compound  system  theory  remark  net s spin on the atom (in its PAW sphere) [electrons]  net p spin on the atom (in its PAW sphere) [electrons]  net d spin on the atom (in its PAW sphere) [electrons]
InGaZnO$_{4}$ (amorphous, low density, 4.75 g/cm³)  In atom (neighbours O at 2.16, 2.20, 2.34, 2.44 and 2.47 Å; nearest metal Ga at 3.06 Å; 2.06 Å from the defect) with the most spin in its sphere at an O vacancy (charge +1; the missing O was bonded to 1 In and 3 Zn; nearest metals In at 2.1 Å, Zn at 2.1 Å, Zn at 2.4 Å, Zn at 3.0 Å and Zn at 3.1 Å)  HSE06 on r²SCAN geometries  a learned potential made the glass; it may ionize in a larger cell; this form is never the stable one in HSE06  0.190  0.049  0.005